DFT results

Within DFT-PBE, AlSc₂As₃ in P-6m2, No. 187 is found to have an average volume per atom of 21 A^3/atom.